1. YAl3C3 (Pnma): the study of doping limits (r2SCAN+rVV10, against HSE06's band edges) upper limit of the Fermi level under n-type doping, measured down from the CBM -1.42 eV
2. Os2Al2Si (I4/mmm): r²SCAN B_0 241 GPa
3. pyrite-type zinc dioxide: GGA-PBEsol calculated smallest valence-to-conduction band separation at the same k-point 2.36 eV
4. GaO(NH2) (Pmm2): HSE calculated bandgap energy 4.28 eV
5. ErPd3Ge2 (C2/m), (101)-oriented surface: r²SCAN E_surf 1.34 J m⁻²
6. spinel dimagnesium silicate, (100)-oriented surface: r2SCAN+rVV10 E_surf 1.85 J m⁻²
7. Zr8TiNbZn2Sb4 (I-42m): r2SCAN+rVV10 rigidity modulus 66 GPa, Young's modulus (Y) 169 GPa
8. Zn3Ge7P6 (I-43m): r²SCAN B_0 80 GPa